[r²SCAN] ZnBeS₂ (R3m): magnetic moment per atom = 0.00 μ_B/atom
[r²SCAN] MgAl₂TiN₄ (Pc): modulus of rigidity = 89.1 GPa, E-modulus = 229 GPa
[r²SCAN] YSc2N (P63/mmc): largest local moment = 0.31 μB, volume magnetization μ0M = 0.00 T, unsigned degree of spin polarisation at EF = 0.00 %, energetic preference for ferromagnetism over the lowest-lying alternative ordering = -16 meV per magnetic atom
[Boltzmann equation in the hybrid HSE06] CdAu₂SnS₄ (C2/c), temperature: 300: average κL at 300 K (HSE06, BTE) = 3.86 W/m·K, lattice contribution to the thermal conductivity at 300 K, minimized over direction (Boltzmann equation, HSE06 hybrid functional) = 2.45 W/m·K, anisotropy factor κ_lat(max)/κ_lat(min) at T = 300 K from the BTE with the HSE06 hybrid functional = 2.68, mean ratio of phonon linewidth to phonon frequency at 300 K from the Boltzmann equation with HSE06 force constants = 2.73 %, coherence fraction κC/κL at 300 K (HSE06, BTE) = 4.82 %
[r²SCAN] SnSiO₄ (P2₁/c): formation energy per atom = -2.27 eV per atom
[PBEsol] Cs2InSnF6 (Fm-3m): ρ = 5.07 g/cc, formation energy ΔEcp relative to the most competing phases = 125 meV/atom, N(EF) = 0.30 per eV per atom
[r²SCAN] GeSi4C5 (I-4m2), (101) surface (remark: may be polar): surface energy per unit area = 3.11 J/m2
[derived from displacements and Berry phases for the dielectric response (r2SCAN+U)] NaBiFeTaO₆ (R3): average frequency ω_avg of the polar lattice vibrations = 138 cm^-1
[r²SCAN] α-PbO2-type SnO₂: low-frequency dielectric constant = 11.6; vs experiment: SnO2 (P42/mnm): static permittivity 9 (ceramic)
[r²SCAN] Zn6ScHfN6 (P-3m1): formation energy per atom = -0.54 eV per atom
[r2SCAN+U] Fe2TiO5 (Cc): ρ = 4.73 g/cc, formation energy ΔEcp relative to the most competing phases = 23 meV/atom; vs experiment: Fe2TiO5 (pseudobrookite, Cmcm): density 4.39 g/cm³
[HSE06] Zr₄O₅N₂ (I4cm): atomic volume = 11.8 Å3/atom
[r2SCAN+rVV10] PoSe₃(100) slab (P2₁/m) (remark: perhaps lowered by a distortion): surface energy per unit area = 0.21 J/m2
[HSE06] ZnBe₃Se₄ (P-4m2): calculated electronic band gap = 3.42 eV
[r2SCANh] RbLu₇Ga₆Si₂O₂₄ (C2): formation energy per atom = -2.99 eV per atom
[r2SCAN+rVV10, with independent particles] Sb₅Se₈ (F-43m): extinction coefficient k of the film at 193 nm = 1.99, film refractive index at 193 nm = 0.99, absorber thickness for OD = 3 at λ = 193 nm = 57 nm